First-principles data

Compound, Symmetry, Case, Functional, Remark, Result
HfNbCu, P4/nmm, in the unit cell of HfMoCu, DFT-PBEsol, -, mean nearest-neighbour distance 2.659 Å; Nb-site bond length averaged over the 14 nearest neighbours 2.981 Å
AgBr₃, R3̄m, -, DFT-PBEsol, doubtful: the gap is so narrow that the bands may be crossed or inverted, calculated E_g (direct) 0.048 eV
ScAu₂Si₂, I4/mmm, -, hybrid DFT (HSE06), -, cell volume per atom 17.5 Å3/atom
Cd₄Zn₂Se₃STe₂, C2, -, optPBE-vdW, -, cell volume per atom 29.3 Å3/atom
Li₂TlAlSe₄, I4̄, -2% (001) biaxial strain, vdW-DF-C09, -, strain energy per atom 2.063 meV/atom; mean in-plane stress σ_∥ (positive = tensile) -0.689 GPa
Pd₃In₂, I4/mmm, -, DFT-PBEsol, -, lowest optical-branch frequency at the BZ center (negative for an imaginary mode) 87.98 cm-1
W₂MoS₆, Cm, -, r²SCAN+rVV10, -, calculated band gap 1.10 eV
Sc2ZrIn, Pmmm, -, DFT-PBEsol, -, v_L (polycrystal) 4.752 km s⁻¹; transverse elastic wave velocity in the polycrystal 2.647 km s⁻¹; elastic-constant Debye temperature T_D 312.6 K
BeZn₄S₃Te₂, R3m, -, PET-OMat-S (machine-learned potential), without LO-TO splitting, highest optical phonon frequency at Γ 492 cm-1
YTiPdCu, F4̄3m, -, r²SCAN+D3(BJ)-ATM, -, cell volume per atom 18.1 Å3/atom
Cs₂Sn₂Br₅Cl, Pmc2₁, -, DFT (r2SCAN), -, calculated band gap 2.84 eV
Li₂Ca₄PNSe₂, I4/mmm, -, DFT-PBEsol, -, cell volume per atom 21.3 Å3/atom